Simulation summary

formula  space group  theory  shear modulus G [GPa]  Young's modulus [GPa]  Poisson's ratio (μ)  density [g cm⁻³]  inverse volume compressibility [GPa]  universal elastic anisotropy index
FeCrV2O8  C2/m, no. 12  r2SCAN+U  58.6  156  0.33  3.91  155  0.57
La5Sn2O12  C2/m, no. 12  DFT (r2SCAN)  50.4  134  0.33  6.19  132  0.11
Er2Au2Sn  P4_2/mnm, no. 136  DFT (r2SCAN)  40.9  107  0.31  12.5  92.2  0.34
BaZr(AsO4)2  P-3, no. 147  DFT (r2SCAN)  27.4  64.6  0.18  4.47  31.9  1.1
Sr3Mg2Al9  Immm, no. 71  DFT (r2SCAN)  35.1  85.8  0.22  2.88  51.2  0.41
VWNiIr  Pmmm, no. 47  DFT (r2SCAN)  137  356  0.30  15.2  290  1.4
Ir7Zn5B3  Pmma  DFT (r2SCAN)  94.7  251  0.33  15.2  241  0.26
CaNi  P63/mmc  r2SCAN+rVV10  16.3  42.3  0.30  3.37  33.1  2.8
Ti2V2Zn  I4/mmm, no. 139  DFT (r2SCAN)  49.5  129  0.30  5.78  110  0.29
HfNbC2  P4/mmm, no. 123  DFT (r2SCAN)  209  501  0.20  10.4  279  0.06
LaMg5  P6/mmm, no. 191  DFT (r2SCAN)  26.8  65.3  0.22  2.74  38.7  0.18
MnHf4(PO4)6  R-3, no. 148  r2SCAN+U  50.0  129  0.29  4.52  100  0.30